First-principles data

When a Li-on-Zn substitution neighboring a missing In atom in InGaZnO4 (P2/m) (cations ordered, In site, first shell of 6 O with mean distance 2.19 Å, m_tot = 1 μB at q = -1 and 2 μB at q = -2, metastable (not lowest-energy) state at q = -1) is calculated with DD-r²SCAN (remark: may be a broken-symmetry spin state; one charge is never the lowest (negative U); such values missed their lab check), the emission FWHM at 0 K for electron capture in charge state -1 is 0.54 eV.
We ran r²SCAN+rVV10 on a surface O atom (bonded to Si, and to Hf of the adsorbate; 0.4 Å below the adsorbate-free surface's top heavy atom) beside the adsorbed product of the step Hf-O-H* + HfCl4 → Hf-O-HfCl3* + HCl (earlier: HfCl4 binds at O-H and loses Cl as HCl, then H2O replaces the grafted group's Cl with OH, releasing HCl (three times)) on α-cristobalite SiO2(101) surface with 4.9 single silanol groups per nm² (adsorbed at an areal density of 0.61/nm²) (remark: the product may have lower forms) and found that its length of the O–Si bond is 1.62 angstrom and its O(surface)-Hf(adsorbate) bond distance is 1.93 angstrom.